First-principles data

1. rhombohedral RaAl2Br6 (R3), same cell size and shape as RaGa2Br6: PET-MAD-S 1.6+D3(BJ) (machine-learned potential) (remark: without LO-TO splitting) highest Γ-point phonon frequency 452 cm-1
2. Hf5ZrGa2N2 (Amm2): PBEsol lowest zone-centre optic mode frequency (negative when imaginary) 88.20 cm-1
3. tetragonal RbKCdO2 (I4mm): MACE-MPA-0 (machine-learned potential) formation energy from the elements -1.2 eV atom⁻¹
4. rhombohedral VMoC2 (R3m): RPA@r2SCAN formation energy from the elements -0.3 eV atom⁻¹
5. tetragonal Sc3Cu2 (I4/mmm), at 4 gigapascals: PBEsol lowest zone-centre optic mode frequency (negative when imaginary) 126.5 cm-1
6. V3SnN (Pm-3m): r2SCAN calculated density 7.339 g/cm^3, average nearest-neighbor distance 2.172 Å, lattice constant a 4.013 Å, mean distance d_avg of the 12 nearest atoms from the Sn site 2.837 Å
7. monoclinic Cd3Sn2ZnO6 (C2): PBEsol lowest zone-centre optic mode frequency (negative when imaginary) -66.33 cm-1
8. La2Ir2Cu (Immm): rev-vdW-DF2 (remark: doubtful: it includes the strain energy of another functional's geometry) formation energy from the elements -0.6 eV atom⁻¹